r²SCAN+rVV10 and r²SCAN run on Ba2GeTe2S2 (P21/m) finished: mean longitudinal polar phonon = 19 meV